First-principles data

Compound, Symmetry, Case, Functional, Remark, Result
monoclinic (P21/c) Hf0.5Zr0.5O2 with Pb on 9.38% of the cation sites and compensating vacancies on 4.69% of the O sites, -, "stress-free, one quasi-random Zr15Hf14Pb3O61 cell", r2SCAN meta-GGA, -, mean static k value at fixed strain 21.8; lowest principal static κ at fixed strain 19.1; second-largest principal static permittivity at constant strain 22.0; highest principal static k value at fixed strain 24.3
N_O defect in a-In-Zn-O (In/Zn = 1/1), -, "fourfold O site in the pristine host, with Zn at 1.97 Å and In at 2.17, 2.17 and 2.22 Å", HISS, "a learned potential made the glass; not checked against measurements, and a related check on crystals missed; a single hole may be bound too weakly; one site in one model", effective U parameter (correlation energy) -0.29 eV
"β-Ga₂O₃(100) slab in vacuum (6 cation layers, bulk space group C2/m)", -, "Miller indices referred to a 12.2 × 3.0 × 5.8 Å cell, 2×1 surface cell, 2 HF adsorbed per 35 Å² cell on each surface", r²SCAN on r²SCAN+rVV10 geometries, not checked against measurements, "γ_surf (mean of both faces, relative to the crystal and free HF at 0 K) -0.3 J/m^2; energy relative to the bulk β (C2/m) phase and free HF at 0 K -48.1 meV per cation; ΔE per adsorbed HF with respect to the clean film (negative when adsorption is favored) -1.032 eV"
ZnInGaO4, R3m, "Ge on In's site, ordered model, charge +1, no free-carrier scattering, 1e20 defects/cm³, 300 K, relaxation-time approximation", PBEsol (partly with r²SCAN force constants) + T-matrix and Boltzmann transport, "the same calculation in r2SCAN missed its lab check on dopants that give free carriers; the defect's scattering is probably a little low; the real, disordered material conducts heat much less well", frequency below which phonons contribute 50% of κL 1.6 THz; phonon mean free path (MFP) at which cumulative κ reaches 50% of the total 220 nm
a-Al₂O₃ (7.2 OH/nm²), -, "F atom (bonded to Mo, and to Al of the surface) of intact adsorbed MoF6, adsorption density 0.90 nm⁻²", r²SCAN ΔSCF on r²SCAN+rVV10 geometries, "its lab check passed, but had no case like this; one small patch, and a learned potential made the glass; the surface is metastable, as it has a lower form; includes a rearrangement of the slab; at best metastable, as a reacted form is lower; a bond of the surface opens", "F 1s core ionization energy (relative to the vacuum level of the surface with no adsorbate, calibrated using one experimental peak) 690.39 eV"
MgO, "Fm3̄m, no. 225", "Ti(Mg), defects of charge +2 at 1 × 10²⁰ cm⁻³, no scattering by free electrons or holes", r²SCAN + T-matrix and Boltzmann transport, this method missed its lab check on dopants that give free carriers; the defect's scattering is probably a little low, κph at T = 200 K 68.4 W m-1 K-1; κph at T = 400 K 33.3 W m-1 K-1; κph at T = 600 K 21.7 W m-1 K-1
MoOI₂(ads) → MoOI(ads) + I(ads) on hexagonal MoSi₂(101̄1) (Si termination), -, -, r²SCAN+rVV10//rev-vdW-DF2, this method puts whole depositions too far uphill; the surface itself rearranges, "energy change of the surface reaction, each species adsorbed on its own -0.14 eV"
SiC, "P6₃mc, no. 186", "O_Si at a single Shockley stacking fault (1SSF) of type (4,2) on (0001), 6H polytype, Zhdanov symbol read towards the Si-terminated face, charge state q = 0", r2SCAN meta-GGA, not checked against measurements, "segregation energy at the site closest to the fault plane (negative = bound) 0.024 eV; ΔE_seg (most favorable site near the fault, negative = segregation favored) -0.002 eV"
H_i in an Pt(111)/a-HfO₂/Pt(111) stack, -, "1.9 Å from the terminating plane of the electrode at interface 1, density per area 9.9×10¹³ cm⁻²", HSE06 hybrid DFT, one site in one model; run without spin, number of electrons transferred from the defect to the electrode (Bader) 0.47; net Bader charge of the H atom 0.57 e
monoclinic HfO₂, -, "nearest-neighbor Hᵢ–Hᵢ pair, N↑ − N↓ equivalent to 1 μB at q = +1 and 0 μB at q = 0, higher-lying local minimum at q = 0", HSE06 hybrid DFT, one charge is never the lowest (negative U), mass-weighted atomic displacement between the relaxed +1 and 0 charge states 2.14 amu^½ Å; maximum displacement of any atom between the q = +1 and q = 0 geometries 0.12 angstrom
one iron atom on an unsupported 1H-WS₂ monolayer with two neighbouring columns of sulfur removed, -, -, RPBE on r²SCAN+rVV10 geometries, not checked against measurements; assumes that the spin changes freely, "Eb for penetration through the sheet, from the landing site 2.21 eV"
amorphous 3:1:1 indium-gallium-zinc oxide, -, "O atom (neighbours Ga at 1.83 Å (which has 3 O), Zn at 2.03 Å (5 O), In at 2.20 Å (6 O), In at 2.64 Å (6 O); 2.82 Å from the defect) at an O vacancy (charge +1; the missing O was bonded to 2 In, 1 Ga and 1 Zn; nearest metals Ga at 1.9 Å, In at 2.4 Å, In at 2.5 Å, Zn at 2.5 Å and In at 3.6 Å)", HSE06 on r²SCAN geometries, not checked against measurements; a learned potential made the glass; it may ionize in a larger cell; this form is never the stable one in HSE06, contact hyperfine parameter for O-17 -53.2 MHz; ¹⁷O hyperfine coupling Axx (smallest-magnitude principal value) -45.3 MHz; principal ¹⁷O HFCC (middle in magnitude) -45.5 MHz; ¹⁷O HFC tensor principal value of greatest magnitude -68.7 MHz
single interstitial Re atom in a-Ti₄₂C₁₇N₄₁, -, "starting positions at the largest voids, after relaxation, mean over sites", RPBE on r²SCAN geometries, not checked against measurements; a learned potential made the glass, solution energy referenced to bulk Re 1.41 eV
amorphous In-Ga-Zn oxide (In:Ga:Zn = 5:1:3), -, "Zn atom (bonded to 4 O; 3.78 Å from the defect) at an O vacancy (charge +2; the missing O was bonded to 2 In and 1 Zn; nearest metals Zn at 2.2 Å, In at 2.3 Å, In at 2.7 Å, Zn at 3.2 Å and In at 3.3 Å)", r2SCAN meta-GGA, "not checked against measurements; a learned potential made the glass; without the cell's charged background, about 0.2 eV higher per unit of positive charge; with the core hole its sign may differ", initial-state Zn 1s core-level binding energy shift relative to the Zn average in the defect-free film -0.19 eV; defect-induced initial-state shift in the Zn 1s binding energy of the same atom 0.14 eV
C at the (112̄1)[11̄00] symmetric tilt boundary in hexagonal close-packed Ru, -, "interstitial segregant, 1.19 atoms/nm² of boundary", LAK + Landauer transport, the same calculation in r2SCAN missed its lab check on pure metals' clean boundaries; may not be converged, added area-specific resistance vs. the undoped boundary 0.077 fΩ m²; areal resistance 0.475 fΩ m²; average reflection probability R 42.7 %; specific Landauer conductance (per unit area) 0.8986 ×10¹⁵ S/m²
amorphous In-Ga-Zn oxide (In:Ga:Zn = 10:1:1), -, "O atom (bonded to 2 In and 2 Zn; 3.89 Å from the defect) at interstitial H (charge -1; as H on metal; nearest metals In at 2.0 Å, In at 2.0 Å, In at 2.5 Å, In at 3.0 Å and Zn at 3.1 Å)", HSE06 on r²SCAN geometries, such values missed their lab check; a learned potential made the glass; usually not the lowest form at this charge, nuclear quadrupole coupling constant C_Q of ¹⁷O -1.72 MHz